First-principles data

| compound | system | theory | remark | vertical transition energy for radiative hole capture, initial charge state -6 [eV] |
|---|---|---|---|---|
| baddeleyite-type hafnium dioxide | Ir substitutional on Hf, net magnetization 0 μB (q = -5), 1 μB (q = -6), metastable geometry for q = -5 | r2SCAN meta-GGA | the same atoms are lower as another defect; an unsure charge correction; one charge would lose its carrier to a band; the host also self-traps holes; such energies were too low in their lab check | 3.43 |